Computed values

## ordered W0.5Mo0.5O3 (Pmn2_1, no. 31), nanosheet, 1 layer
DFT-PBE results
remark: doubtful: it includes the strain energy of another functional's geometry
formation energy: -1.99 eV per atom

## (11-20)-oriented InGaAlP3 surface (P3m1, no. 156), 4.0 Å film
DFT-PBEsol results
surface energy: 0.66 J/m²

## lanthanum hexaboride (LaB6) (Pm-3m, no. 221), neutral boron self-interstitial, 28-atom cell
DFT-PBEsol results
density of states within about 0.4 eV of the Fermi level: 0.135 states/eV per atom

## KBe2BO3F2 (R32), N substituting for O, 1 in 12
DFT-PBEsol results
net spin moment of the cell: 1 μB
largest spin moment on one atom: 0.403 μB

## (001)-oriented C49 hafnium disilicide surface, 7.3 Å film
DFT-r2SCAN results
work function: 4.35 eV
expt.: HfSi2 (Cmcm): work function 4.51 eV (298 K)

## Cs2AgInBr3Cl3 (Fmm2, no. 42)
PET-OMat-S+D3(BJ) (machine-learned potential) results
highest zone-centre vibration of the computed cell: 236.6 cm⁻¹

## Sn3SeS5 (R3, no. 146), nanosheet, 1 layer
DFT-HSE06 results
calculated smallest direct gap: 2.495 eV

## (100)-oriented TiAl3-type VPd3 surface, 7.6 Å film
DFT-PBEsol results
work function: 4.84 eV

## (001)-oriented B1 magnesium oxide surface, 12.5 Å film
HSE06@PBE results
calculated band gap: 5.26 eV
expt.: bulk MgO (Fm-3m): band gap 7.7 eV (direct, optical)

## MgZn4SeTe4 (Imm2)
PET-OMat-S (machine-learned potential) results
bulk modulus: 42 GPa

## (100)-oriented Cd2ZnS2Se surface (Imm2, no. 44), 6.1 Å film
HSE06@PBE results
calculated band gap: 2.79 eV

## alpha-quartz SiO2 (P3221), (0001) surface, 10.9 Å film
PBE0@PBE results
electron affinity: 3.70 eV
expt.: SiO2 (phase not stated): electron affinity 0.9 eV

## TiV3Al2C2 (P3m1, no. 156), gallium incorporated on the aluminum sublattice (next to 6 Al and 6 V), 1 in 8
r2SCAN+SOC results
remark: doubtful: it includes the strain energy of another functional's geometry
substitution energy: 0.02 eV

## ordered YCI0.5Br0.5 (Cm, no. 8)
PBE+D3(BJ) results
density of states within about 0.2 eV of the Fermi level: 0.282 states/eV per atom

## (110)-oriented Ti2AuCu surface (P4mm, no. 99), 6.8 Å film
DFT-PBEsol results
surface energy: 1.88 J/m²

## TiAgZn3P4 (P-43m, no. 215), neutral phosphorus antisite on the titanium site, 36-atom cell
DFT-PBE results
remark: doubtful
density of states within about 0.4 eV of the Fermi level: 0.311 states/eV per atom